First-principles data

Calculations on the reaction CH3CO* → CH3* + CO* on Ir(211) with rev-vdW-DF2 yield a d(C–C) at the saddle point for the bond being cleaved of 1.80 Å, a ν‡ (magnitude of the imaginary frequency, fixed slab) of 365 cm-1, a net atomic Bader charges summed over the adsorbate in the transition state of -0.10 e and a ZPE difference between transition state and initial state of -0.05 eV.
Calculations on an antiparallel bilayer of PtS2 on GaS in AbbA BaC stacking (sites lettered from the bottom, anions in capitals, strained to a common lattice) with rev-vdW-DF2 (remark: not checked against measurements; sensitive to the choice of valence shells) yield a vertical separation between the closest atomic planes of neighboring layers of 3.071 Å.
With r2SCAN, we obtain for an O atom (bonded to 1 In and 2 Ga; to 2 Ga and 1 Zn without the defect; 3.61 Å from the defect) at an O vacancy holding two H (charge +2; as one H on metal and a hydroxyl; the missing O was bonded to 1 In, 1 Ga and 2 Zn; nearest metals Ga at 1.9 Å, Zn at 2.1 Å, Zn at 2.5 Å, In at 2.6 Å and Ga at 3.5 Å) in amorphous InGaZnO4 quenched at 3 K/ps (remark: not checked against measurements; a learned potential made the glass; includes a lasting rearrangement of the glass; without the cell's charged background, about 0.2 eV higher per unit of positive charge; with the core hole its sign may differ) an initial-state oxygen 1s core-electron binding energy minus its mean value in the film without defects of -0.55 eV and a ΔEB(O 1s, initial state) with respect to the same site in the defect-free cell of -0.24 eV.
Calculations on P21/c ZrO2 with 6.25% of the cations replaced by Tb, charge-balanced by O vacancies at 1.56% site concentration (fully relaxed, single Zr30Tb2O63 SQS) with PBEsol (remark: not checked against measurements) yield a shortest lattice parameter of the pseudocubic cell of 5.166 Å, an intermediate-length cell edge in the pseudocubic setting of 5.217 Å and a longest edge of the pseudocubic cell of 5.325 Å.
Calculations on the reaction [C5H7O2]* + HfCp(NMe2)3 → NMe2* + [C5H7O2]Hf(C5H5)(NMe2)2 (HfCp(NMe2)3 = (cyclopentadienyl)tris(dimethylamido)hafnium) at a full inhibitor layer of acetylacetone (enol) (bound by Hacac + NH2* → C5H7O2* + NH3; 3.4 per nm²), less one molecule per cell, on amorphous Si3N4, surface groups: 4.3 NH2/nm² + 4.3 NH/nm² (cell footprint 1.16 nm², gas pressure set to 10 Pa) with transition-state theory on ωB97M-V//r2SCAN+rVV10 (remark: not checked against measurements; from a constrained structure, not a true saddle; its edge-sharing tetrahedra may be unusually reactive; one patch of a glass that a learned potential made; the slab has a lower form; with estimated vibrations) yield a log10 of the first-order rate constant for reaction of the adsorbed species, in s⁻¹, at 250 °C of -30.8.
With LAK on r2SCAN geometries, we obtain for an O atom (bonded to 4 Zn; 2.38 Å from the defect) at interstitial H (charge +1; as a hydroxyl; nearest metals Zn at 2.6 Å, Zn at 2.6 Å, In at 2.6 Å, Zn at 2.8 Å and Zn at 2.8 Å) in In-Ga-Zn oxide (amorphous, 5:1:6 metal atomic ratio) (remark: such values missed their lab check; a learned potential made the glass; includes a lasting rearrangement of the glass) a C_Q(¹⁷O) of 2.44 MHz.
Calculations on gaseous AlMe3(py) (py: pyridine) with PBE0-D3(BJ) yield a dipole moment of 6.65 D, an energy of the highest-lying occupied molecular orbital of -6.53 eV, a calculated HOMO–LUMO gap of 4.51 eV, an E_ZPVE of 519.4 kJ/mol, a S⦵(298 K) of 470 J/(mol K) and a strongest IR band position (harmonic) of 728 cm-1.
Calculations on the CH3C(C)C(CH)CH2 + O → CH3C(C)C(C)CH2 + OH reaction with all species adsorbed on Ru(10-15) with rev-vdW-DF2 yield a carbon-hydrogen distance in the activated complex (bond being broken) of 1.34 Å, a H···O distance in the TS geometry (bond making) of 1.36 Å, a ν‡ (magnitude of the imaginary frequency, fixed slab) of 1373 cm-1, a net atomic Bader charges summed over the adsorbate in the transition state of -1.64 e and a ZPE difference between transition state and initial state of -0.05 eV.
Calculations on one NO molecule in a-SiC:H (42 at.% H, Si40C44H60) (energetically preferred site in one glass model, centered 2.91 Å from the nearest atom of the unperturbed network, closest approach O–H at 2.60 Å, guest at rest) with r2SCAN+rVV10 (remark: the glass is a bond-switching model; the search can miss sites where the gas takes an electron or reacts) yield a harmonic vibrational frequency of the guest's highest mode with the glass atoms frozen of 1960 cm-1, a 2nd highest guest harmonic frequency in the frozen-host approximation of 90 cm-1, a 3rd highest harmonic frequency from the guest-only partial Hessian of 70 cm-1, a 4th highest harmonic normal-mode frequency of the gas species with the glass network fixed of 60 cm-1, a 5th highest harmonic normal-mode frequency of the gas species with the glass network fixed of 40 cm-1 and a 6th highest harmonic normal-mode frequency of the gas species with the glass network fixed of 40 cm-1.
Calculations on aluminium (Fm-3m) (pure shear stress on the (111) plane in the [11-2] direction) with r2SCAN (remark: past the first instability in r2SCAN) yield an E_strain at shear strain γ = 17.5% of 46.2 meV/atom, an E_strain at shear strain γ = 19% of 52.2 meV/atom, an E_strain at shear strain γ = 21% of 60.3 meV/atom and an E_strain at shear strain γ = 24.5% of 73.7 meV/atom.
With r2SCAN, we obtain for Al on Zr's site next to C on O's site in HfZrO4 (Pc) (polar orthorhombic phase, Hf and Zr in alternate (001) planes, charge +3, on the O site with 2 Zr at 2.04 to 2.16 Å and 1 Hf at 2.13 Å) (remark: such values missed their lab check, which had only other elements) a defect-induced change in the 4f binding energy of one hafnium atom 3.4 Å from the center of the defect (initial-state model, relative to the perfect crystal) of 0.63 eV, a defect-induced change in the 4f binding energy of one hafnium atom 3.5 Å from the center of the defect (initial-state model, relative to the perfect crystal) of 0.46 eV, a defect-induced change in the 3d binding energy of one zirconium atom 3.6 Å from the center of the defect (initial-state model, relative to the perfect crystal) of 0.40 eV, a defect-induced change in the 4f binding energy of one hafnium atom 3.6 Å from the center of the defect (initial-state model, relative to the perfect crystal) of 0.72 eV and a defect-induced change in the 4f binding energy of one hafnium atom 3.7 Å from the center of the defect (initial-state model, relative to the perfect crystal) of 0.73 eV.
Calculations on a nearest-neighbor C_O–V_O pair in monoclinic hafnium dioxide (P21/c) (charge +1, spin 1/2, on the O site with 4 Hf at a mean 2.20 Å and the O site with 3 Hf at a mean 2.08 Å, about C1 symmetry, nucleus: O with 3 Hf at 2.05 to 2.12 Å, 4.4 Å from the atom with the most spin) with DD-PBE0 on HSE06 geometries (remark: this charge is never the stable one) yield a ¹⁷O Fermi contact term of -10.4 MHz, a ¹⁷O anisotropic hfi parameter (A∥ − a)/2 of -2.82 MHz, a ¹⁷O nuclear quadrupole coupling e²Qq/h of -1.04 MHz and an atomic spin population (Voronoi partitioning) of 0.016 electrons.
With rev-vdW-DF2//r2SCAN+rVV10, we obtain for the reaction Hf(NMe2)4 → C8H23HfN4* + H* (by C-H scission, with the H going to the surface's N; Hf(NMe2)4 = tetrakis(dimethylamido)hafnium) on clean TiN(100) surface (1.16 nm² surface unit cell) (remark: not checked against measurements) a reaction energy from the separated reactants to the adsorbed products of -1.38 eV.
With PBE0-D3(BJ)/SMD//B3LYP-D4, we obtain for OH⁻-induced splitting of Ga(OH)2(H2O)-AsH2 (GaAs model cluster) at its Ga–As bond under aqueous conditions (6 additional explicit water molecules, 1 M etchant, hydrolysis) (remark: this method missed its lab check; no saddle was found, so a constrained structure stands in for it; includes the metal's uptake of water; the metal may hold too few waters) a Gibbs energy of the first transition state relative to the separated reactants (Ga-As breaks, 25 °C) of 16.5 kJ/mol.
Calculations on the reaction O-H* + Hf(OiPr)4 → O-Hf(OiPr)3* + iPrOH (Hf(OiPr)4 = tetraisopropoxohafnium) on wurtzite CoO(0001) with 5.7 bridging OH per nm² (a model of cobalt's native oxide) (1.40 nm² cell) with optB88-vdW//r2SCAN+rVV10 (remark: r2SCAN+rVV10 missed its lab check on barriers; includes a rearrangement of the surface; this method nearly closes the oxide's gap) yield a barrier height measured from the adsorbed state of 0.47 eV.
With TASK, we obtain for yttrium nickel boride (YNi4B) (P6/mmm) (remark: not checked against measurements) a total Fermi surface area, summed over both spins of 19.1 Å⁻², an average Fermi velocity of 4.54 ×10⁵ m/s and a g(EF), electronic density of states per atom at the Fermi level of 0.348 states/(eV atom).